1. Zn4SO3 (space group P-43m): DFT (PBE) ω$_{max}$(Γ) of the simulation cell 445.6 cm^-1, alloy formation enthalpy from the F$\bar{4}$3m parent compounds ZnO and ZnS 74.35 meV/atom
2. cubic Ag$_3$Co (space group #221): DFT (PBEsol) ω$_{max}$(Γ) of the simulation cell 197.6 cm^-1, highest spin magnetic moment among all atomic sites 1.601 μB, mixing enthalpy (reference states: Ag and Co, both in space group Fm$\bar{3}$m) 377.8 meV/atom, G$_{Hill}$ 36.03 GPa, Hill Young's modulus E$_H$ 98.94 GPa, Poisson's ratio (Voigt–Reuss–Hill average) 0.373
3. WMo$_2$Se$_3$Te$_3$, freestanding sheet: PET-MAD-S 1.6 (machine-learned potential) ω$_{max}$(Γ) of the simulation cell 304.6 cm^-1
4. tetragonal TaTe$_4$ (tantalum tetratelluride) (space group #124): SevenNet-0 (machine-learned potential) ω$_{max}$(Γ) of the simulation cell 122.5 cm^-1